{"formula": "rock-salt PbSe", "sg": "Fm-3m", "xc": "HSE06+D3", "magnetic moment [μB per atom]": 0.00}
{"formula": "Cu2ZnGeTe2Se2", "sg": "C2", "xc": "r²SCAN+rVV10", "magnetic moment [μB per atom]": 0.00}
{"formula": "Ba3IrO5", "sg": "Immm", "xc": "r²SCAN, with independent particles", "Im(ñ) of the film at 193 nm": 1.16, "refractive index n of the film at 193 nm": 2.70}
{"formula": "CaHg4", "sg": "I4/m", "xc": "r²SCAN+rVV10", "mass per unit volume [g/cm^3]": 11.68, "energy relative to the most stable decomposition products [meV atom⁻¹]": 22, "E_coh [eV atom⁻¹]": 1.38, "N(E_F) [per eV per atom]": 0.36}